Q: What does hybrid DFT (HSE06) give for TiNbSiC [P-6m2]?
A: The average volume per atom is 13.1 Å³ per atom.

Task: estimate the PET-OMat-S (machine-learned potential) result for Au3Al [Imm2] (remark: doubtful: it relaxed to a cell whose proportions differ from the given one's by over 8%).
Answer: average volume per atom 17.5 Å³ per atom

Task: estimate the DFT (r2SCAN) result for β-Nb2N.
Answer: average volume per atom 13.5 Å³ per atom

Task: estimate the DFT (PBEsol) result for Ba4Cd2BiAsSb2 [Pm].
Answer: average volume per atom 35.2 Å³ per atom

Q: What does r2SCAN+SOC give for PtAu5 [Cmmm] (-2.4% biaxial strain in the (100) plane)?
A: The average volume per atom is 16.8 Å³ per atom.

Task: estimate the SCAN result for Y2ScInN4 [P4mm] (+1% biaxial strain in the (001) plane).
Answer: average volume per atom 13.6 Å³ per atom

Task: estimate the hybrid DFT (HSE06) result for ordered GaAs0.5Sb0.5 [I-42d].
Answer: average volume per atom 25.8 Å³ per atom

Q: What does MACE-MPA-0 (machine-learned potential) give for Cs2TaOBr5 [I4mm]?
A: The average volume per atom is 37.8 Å³ per atom.